DFT (PBEsol) gives Ga3In2N6Sc (space group Cm) a mean bond length at the Ga site for 4-fold coordination of 1.975 Å and a mean bond length at the Sc site for 4-fold coordination of 2.097 Å.
DFT (PBEsol) gives AlAs2Ga3PSb (space group Cm) a mean bond length at the Ga site for 4-fold coordination of 2.485 Å and a mean bond length at the Al site for 4-fold coordination of 2.464 Å.
DFT (PBEsol) predicts that InGaBAl3P6 (space group Cm) has a mean bond length at the Ga site for 4-fold coordination of 2.324 Å and a mean bond length at the B site for 4-fold coordination of 2.098 Å.
DFT (PBE) predicts that Al2GaIn3N6 (space group Cm) has a mean bond length at the Ga site for 4-fold coordination of 2.007 Å and a mean bond length at the Al site for 4-fold coordination of 1.932 Å.